At the TASK level, oxygen vacancy near the a-ZrO$_{2}$/a-Al$_{2}$O$_{3}$ interface (3.0 Å deep in the a-Al$_{2}$O$_{3}$ layer measured from interface 1, bonded to 3 Al) (remark: one site in one model; a metastable level in HSE06; the glass itself may hold the carrier; not converged with the cell's size; a lower structure may be missing; the same calculation in HSE06 missed its lab check) shows a transition level above valence band of amorphous ZrO2 (+2/+1) of 4.24 eV.